transition-state theory on ωB97M-V//r2SCAN+rVV10 gives the reaction O-H* + SiMe3(NMe2) → O-SiMe3* + HNMe2 (SiMe3(NMe2) = (dimethylamino)trimethylsilane) on methylated amorphous SiO₂ with 2.8 Si-CH₃/nm² and 1.4 OH/nm² (model of SiOCH) (1.45 nm² supercell, gas pressure 10 Pa) (remark: r2SCAN+rVV10 missed its lab check on sticking probabilities; one patch of a glass that a learned potential made; the slab may have a lower form) an activation energy for reaction out of the adsorbed state from the Arrhenius equation at 250 °C of 0.56 eV, a log10 of the surface reaction rate constant relative to the adsorbed state, k in s⁻¹, T = 250 °C of 6.5, a base-10 logarithm of the reverse rate coefficient in s⁻¹ at 250 °C of -0.6 and a log10 of the reaction probability at 250 °C of -4.7.